DFT results

Compound, Case, Functional, Result
the second transition state in the aqueous cleavage of the Si-N bond of Si(OH)3-NH2 (a cluster model of silicon nitride) by water (helped by ethylenediamine), "3 further explicit waters, etchant at 1 mol/L, associative path; at this point: H transfer", B3LYP-D4/C-PCM, d(Si–N) for the bond to the leaving group 2.020 angstrom; abs(ν_imag) 775 cm-1
third intermediate in the aqueous cleavage of the Si-N bond of Si(NH2)2F-NHSiH3 (a cluster model of silicon nitride) by water, "2 further explicit waters, in pure water, associative path; at this point: adduct", B3LYP-D4/C-PCM, d(Si–N) for the bond to the leaving group 1.965 angstrom; new-bond length d(Si–O) 1.640 angstrom; angle θ between the newly formed bond and the bond to the leaving group (LG) 93 degrees
sixth transition state in the aqueous cleavage of the Si-N bond of Si(NH2)3-NHSi(CH3)3 (a cluster model of SiCN) by H3PO4, "3 further explicit waters, etchant at 1 mol/L, associative path; at this point: Si-O forms", B3LYP-D4/C-PCM, d(Si–N) for the bond to the leaving group 1.699 angstrom; abs(ν_imag) 101 cm-1; silicon–oxygen separation along the forming bond 2.904 angstrom; angle between the incoming and leaving groups at the reaction center 169 degrees
intermediate in the aqueous cleavage of the Si-N bond of Si(OH)3-N(SiH3)2 (a cluster model of silicon nitride) by water (helped by H2PO4⁻), "3 further explicit waters, etchant at 1 mol/L, associative path; at this point: adduct", B3LYP-D4/C-PCM, d(Si–N) for the bond to the leaving group 2.030 angstrom
second intermediate in the aqueous cleavage of the Si-N bond of Si(OH)2-NH in the ring Si(OH)2NH(SiH2NH)2 (a cluster model of silicon nitride) by water (helped by H3PO4), "3 further explicit waters, etchant at 1 mol/L, associative path; at this point: adduct", B3LYP-D4/C-PCM, d(Si–N) for the bond to the leaving group 1.737 angstrom
fourth transition state in the aqueous cleavage of the Si-N bond of SiH2(NH2)-NHSiH3 (a cluster model of hydrogen-rich nitride or polysilazane) by water (helped by H3PO4), "3 further explicit waters, etchant at 1 mol/L, associative path; at this point: H transfer", B3LYP-D4/C-PCM, d(Si–N) for the bond to the leaving group 1.978 angstrom; abs(ν_imag) 736 cm-1
Si(CH3)(OH)2-NHSiH3 in an aqueous medium, before any attack on the bond shown by the dash, B3LYP-D4/C-PCM, d(Si–N) for the bond to the leaving group 1.716 angstrom
the fourth transition state in the aqueous cleavage of the Si-N bond of SiH(NH2)2-NHSiH3 (a cluster model of hydrogen-rich nitride or polysilazane) by HF2⁻, "3 further explicit waters, etchant at 1 mol/L, associative path; at this point: Si-N breaks", B3LYP-D4/C-PCM, d(Si–N) for the bond to the leaving group 2.584 angstrom; abs(ν_imag) 108 cm-1
first TS of Si-N bond scission by the HF2⁻ ion in aqueous solution (SiF3-NHSiH3 cluster model of silicon nitride), "no further explicit waters, etchant at 1 mol/L, associative path; at this point: Si-F forms", B3LYP-D4/C-PCM, d(Si–N) for the bond to the leaving group 1.662 angstrom; abs(ν_imag) 41 cm-1; silicon–fluorine separation along the forming bond 3.011 angstrom; angle between the incoming and leaving groups at the reaction center 64 degrees
the third transition state in the aqueous cleavage of the Si-N bond of Si(OH)2-NH in the ring Si(OH)2NH(SiH2NH)2 (a cluster model of silicon nitride) by F⁻, "3 further explicit waters, etchant at 1 mol/L, associative path; at this point: Si-N breaks and H transfer", B3LYP-D4/C-PCM, d(Si–N) for the bond to the leaving group 2.400 angstrom; abs(ν_imag) 176 cm-1
second transition state in the aqueous cleavage of the Si-N bond of SiF3-NHSiH3 (a cluster model of silicon nitride) by two HF, "3 further explicit waters, etchant at 1 mol/L, its parts already together, associative path; at this point: H transfer", B3LYP-D4/C-PCM, d(Si–N) for the bond to the leaving group 1.778 angstrom; abs(ν_imag) 301 cm-1
the second intermediate in the aqueous cleavage of the Si-N bond of SiF3-N(SiH3)2 (a cluster model of silicon nitride) by HF2⁻, "3 further explicit waters, etchant at 1 mol/L, associative path; at this point: adduct", B3LYP-D4/C-PCM, d(Si–N) for the bond to the leaving group 1.828 angstrom
second transition state in the aqueous cleavage of the Si-N bond of Si(OSi(OH)3)(OH)2-NHSiH3 (a cluster model of nitride with silica on it) by F⁻, "3 further explicit waters, etchant at 1 mol/L, associative path; at this point: 2 H transfers", B3LYP-D4/C-PCM, d(Si–N) for the bond to the leaving group 1.891 angstrom; abs(ν_imag) 972 cm-1
fifth transition state in the aqueous cleavage of the Si-N bond of Si(NHSiH3)2(NH2)-NH2 (a cluster model of silicon nitride) by water (helped by H2PO4⁻), "3 further explicit waters, etchant at 1 mol/L, associative path; at this point: Si-O breaks", B3LYP-D4/C-PCM, d(Si–N) for the bond to the leaving group 1.983 angstrom; abs(ν_imag) 61 cm-1
first saddle point on the pathway for aqueous-phase Si–N cleavage by H3PO4 in a Si(NH2)2F–NHSiH3 cluster representing silicon nitride, "6 further explicit waters, etchant at 1 mol/L, associative path; at this point: Si-O forms", B3LYP-D4/C-PCM, d(Si–N) for the bond to the leaving group 1.690 angstrom; abs(ν_imag) 58 cm-1; silicon–oxygen separation along the forming bond 2.912 angstrom; angle between the incoming and leaving groups at the reaction center 77 degrees
third transition state in the aqueous cleavage of the Si-N bond of SiH(NH2)2-NHSiH3 (a cluster model of hydrogen-rich nitride or polysilazane) by water, "3 further explicit waters, in pure water, associative path; at this point: H transfer", B3LYP-D4/C-PCM, d(Si–N) for the bond to the leaving group 2.048 angstrom; abs(ν_imag) 753 cm-1